In2PSb (space group P3m1) | HISS (remark: doubtful: the gap is so narrow that the bands may be inverted) | hole effective mass mh* harmonically averaged over directions: 0.140 m_0
LiAlC (space group F-43m) | TM | hole effective mass mh* harmonically averaged over directions: 0.432 m_0
Ag2Al2SSe3 (space group #5) | r2SCAN+rVV10 (remark: doubtful) | hole effective mass mh* harmonically averaged over directions: 0.607 m_0
SrCdSn2O6 (space group R3) | GGA-PBEsol | hole effective mass mh* harmonically averaged over directions: 2.379 m_0 | G_VRH: 70.09 GPa | VRH-averaged elastic modulus E: 182.1 GPa | elastic tensor component C11: 278.0 GPa | elastic tensor component C12: 127.2 GPa